Task: estimate the r²SCAN+rVV10 shifted to the HSE06 gap result for monoclinic Na2USn2S6 (C2/m, #12).
Answer: refractive index at 589 nm (nearly perpendicular to the ab plane) 2.57, refractive index at 589 nm (along b) 3.90 and refractive index at 589 nm (at 3° from a) 4.04